Simulation summary

## CdZn2F6 [Pnma, No. 62]
r²SCAN results
shear modulus μ: 32 GPa
elastic modulus (E): 87 GPa

## Ta2MoHg [P4/nmm]
GGA-PBEsol results
K_0: 160 GPa